Calculated properties

Calculations on orthorhombic SnMoS4 in Imma, no. 74 with PBEsol yield a DOS within ~0.4 eV of E_F of 0.494 states/eV per atom. With LDA, we obtain for monoclinic Nb2TiWO8 in Cm, no. 8 a DOS within ~0.4 eV of E_F of 0.327 states/eV per atom. Calculations on rhombohedral In3Ga4N2As5 in R3m, no. 160 with r²SCAN yield a DOS within ~0.4 eV of E_F of 0.080 states/eV per atom. With PBEsol, we obtain for trigonal In2Al4PAs5 in P3m1, no. 156 (applied [1-100]–[11-20] shear of +5.4%) a DOS within ~0.4 eV of E_F of 0.306 states/eV per atom, an energy difference ΔE with respect to the unstrained lattice of 4.593 meV per atom and a shearing stress of 1.484 GPa. Calculations on monoclinic LiAg3Rh2O6 in C2/m, no. 12 (ε_[001] = +3%, uniaxial) with PBE yield a DOS within ~0.4 eV of E_F of 0.484 states/eV per atom, a spin polarisation of the electronic states near the Fermi level of -42.12 %, a largest atomic spin magnetic moment of 0.564 Bohr magnetons, an energy difference ΔE with respect to the unstrained lattice of 4.746 meV per atom and a uniaxial tensile stress (negative in compression) of 4.191 GPa. Calculations on tetragonal Hf3Ti5N8 in P4/mmm, no. 123 with BLYP yield a DOS within ~0.4 eV of E_F of 0.439 states/eV per atom. Calculations on rhombohedral HfTaV4 in R-3m, no. 166 (-4.5% biaxial strain parallel to (11-20)) with PBEsol (remark: doubtful) yield a DOS within ~0.4 eV of E_F of 1.308 states/eV per atom. Calculations on orthorhombic Nb2AsP in Imm2, no. 44 (ε_[001] = +2%, uniaxial) with PBE yield a DOS within ~0.4 eV of E_F of 0.302 states/eV per atom, an energy difference ΔE with respect to the unstrained lattice of 3.522 meV per atom and a uniaxial tensile stress (negative in compression) of 3.444 GPa. With PBE+D3(BJ), we obtain for orthorhombic Mo3VS8 in Imm2, no. 44 (ε = +1.5% along [001], all other strain components zero) a DOS within ~0.4 eV of E_F of 0.242 states/eV per atom, an energy difference ΔE with respect to the unstrained lattice of 2.465 meV per atom and a uniaxial tensile stress (negative in compression) of 3.183 GPa. With r²SCAN, we obtain for orthorhombic Th2ZnN3 in Immm, no. 71 a DOS within ~0.4 eV of E_F of 0.216 states/eV per atom. With LAK, we obtain for monoclinic Sn2Ge3Si7 in Cm, no. 8 (ε_[001] = +3%, uniaxial) a DOS within ~0.4 eV of E_F of 0.158 states/eV per atom. Calculations on hexagonal AlB5P6 in P-62m, no. 189 (under 4 GPa pressure) with PBE (remark: doubtful) yield a DOS within ~0.4 eV of E_F of 0.101 states/eV per atom. With LDA, we obtain for trigonal Ta3Nb3C2P4 in P-3m1, no. 164 a DOS within ~0.4 eV of E_F of 0.658 states/eV per atom. Calculations on Nb3CN2 in Pmmm with PBE yield a DOS within ~0.4 eV of E_F of 0.463 states/eV per atom and an energy relative to the ordered Pmmn structure of 3.276 meV per atom. With LDA, we obtain for monoclinic Hf5N5O2 in C2/m, no. 12 (ε_[010] = -1.5%, uniaxial) a DOS within ~0.4 eV of E_F of 0.115 states/eV per atom. With PBEsol, we obtain for cubic WCo in Pm-3m, no. 221 (lattice parameters set to TaCo values) a DOS within ~0.4 eV of E_F of 1.514 states/eV per atom, a frequency of the highest optical mode at Γ in the computed cell of 100.8 cm^-1 and a largest atomic spin magnetic moment of 1.166 Bohr magnetons. With PBE, we obtain for monoclinic Ti4CrMoN6 in C2/m, no. 12 a DOS within ~0.4 eV of E_F of 0.445 states/eV per atom, a spin polarisation of the electronic states near the Fermi level of 1.78 % and a largest atomic spin magnetic moment of 2.121 Bohr magnetons. Calculations on orthorhombic TaWMo2Se8 in Pmm2, no. 25 (+0.75% biaxial strain parallel to (010)) with vdW-DF-cx yield a DOS within ~0.4 eV of E_F of 0.240 states/eV per atom. Calculations on hexagonal NaYPd10 in P6/mmm, no. 191 with PBE yield a DOS within ~0.4 eV of E_F of 0.878 states/eV per atom. With PBE, we obtain for Ta5Ge3 in P63/mcm (remark: doubtful) a DOS within ~0.4 eV of E_F of 0.634 states/eV per atom. Calculations on TaW2MoS8 in P-6m2 (+1% biaxial strain in the (0001) plane) with PBE+D3(BJ) yield a DOS within ~0.4 eV of E_F of 0.174 states/eV per atom, an energy difference ΔE with respect to the unstrained lattice of 2.847 meV per atom and a mean in-plane stress (negative in compression) of 2.776 GPa. With PBEsol, we obtain for Ti2AlC4 in Fd-3m (at 9 GPa) a DOS within ~0.4 eV of E_F of 0.458 states/eV per atom. Calculations on trigonal WMo3N4 in P-3m1, no. 164 with LDA yield a DOS within ~0.4 eV of E_F of 0.384 states/eV per atom and an energy relative to the ordered P-6m2 structure of -38.56 meV per atom. With revPBE, we obtain for ZrWSn2Se4S4 in C2/m (+0.75% biaxial strain in the (100) plane) (remark: doubtful: the average over energy may be far from the value at the Fermi level itself, and can even change the other way) a DOS within ~0.4 eV of E_F of 0.466 states/eV per atom.